diindium pentatelluride (space group I4/m), -4.5% biaxial strain in (001), no Poisson relaxation; r2SCAN; strain energy per atom 21.32 meV per atom; ⟨σ∥⟩ (tension positive) -2.543 GPa
YLa2MgN (space group P4/mmm); SevenNet-l3i5 (machine-learned potential); average volume per atom 25.7 Å³ per atom
InGe2SbSe5 (space group P3m1); r2SCAN+rVV10 (remark: without LO-TO splitting); highest optical phonon frequency at Γ 233 cm⁻¹
Zn4HgSe2Te3 (space group R3m), [11-20] axis strained uniaxially by +1.2%; Hartree-Fock; strain energy per atom 0.832 meV per atom; uniaxial stress (+ tensile, − compressive) 0.722 GPa
GaIn2P3 (space group P3m1); PBEsol; average volume per atom 23.6 Å³ per atom
PtCs2S2 (space group Immm); HSE12s+SOC; isotropic aggregate VS 1.690 km s⁻¹; elastic Debye temperature θD 182.5 K
CsVI3 (space group P63/mmc); HSE06 (remark: not the ground state; without LO-TO splitting); highest optical phonon frequency at Γ 226 cm⁻¹
W3TaSe7Te (space group P3m1); rVV10; enthalpy of formation -0.45 eV per atom